At the N12 level, phosphorus incorporated on the sulfur sublattice (site 4 of 6) in Sn4ZrS6Se4 (space group P3m1) (1 in 18) shows a calculated largest spacing between adjacent energy levels near the Fermi level of 0.227 eV and a calculated occupied-unoccupied gap of 0.227 eV.

According to HSE06, RuP3 (space group P-1) has a calculated largest spacing between adjacent energy levels near the Fermi level of 1.924 eV and a calculated occupied-unoccupied gap of 1.924 eV.

At the HSE06 level, a neutral selenium vacancy defect (site 5 of 6) in TlYP2Se6 (space group P21) (40-atom cell) shows a calculated largest spacing between adjacent energy levels near the Fermi level of 2.264 eV and a calculated occupied-unoccupied gap of 2.264 eV.

At the mBJ level, neutral gallium on the aluminum site (site 2 of 3) in Al5GaAs6 (space group P-4m2) (48-atom cell) shows a calculated largest spacing between adjacent energy levels near the Fermi level of 2.159 eV and a calculated occupied-unoccupied gap of 2.159 eV.

At the HISS level, Ag substituting for Au in CsAuTe2Se (space group C2/c) (1 in 6) shows a calculated largest spacing between adjacent energy levels near the Fermi level of 1.696 eV and a calculated occupied-unoccupied gap of 1.696 eV.

According to HSE06, V2IrCoSi2 (space group Pm) has a calculated largest spacing between adjacent energy levels near the Fermi level of 1.135 eV and a calculated occupied-unoccupied gap of 1.135 eV.

According to DSH, a neutral oxygen self-interstitial in Ti2Al2GeO9 (space group C2/m) (56-atom cell) has a calculated largest spacing between adjacent energy levels near the Fermi level of 5.383 eV and a calculated occupied-unoccupied gap of 5.383 eV.

According to SCAN, AuK5I4 (space group I4/mmm) has a calculated largest spacing between adjacent energy levels near the Fermi level of 3.585 eV and a calculated occupied-unoccupied gap of 3.585 eV.